DFT results

Within r2SCAN+rVV10, an O atom (bonded to 3 Al of the surface) of reacted RuO4 (split into O3Ru (on Al) and O (on Al)) on clean Al(111) (areal coverage of 0.91 per square nanometer) (remark: other products may be lower) is found to have a shortest bond length O-Al (to the surface) of 1.83 Å, a longest bond length O-Al (to the surface) of 1.87 Å and a height above the adsorbate-free surface's top heavy atom of 0.9 Å.
A surface O atom (bonded to 5 Al; 2.2 Å below the adsorbate-free surface's top heavy atom; one of 2 alike) beside reacted SiCl2 (split into Si (on O) and 2 × Cl (on Al)) on bare (0001) surface of α-Al2O3 (areal coverage of 0.73 per square nanometer) was studied in r2SCAN+rVV10 (remark: other products may be lower), where its shortest bond length O-Al equals 1.86 Å and its longest bond length O-Al equals 2.11 Å.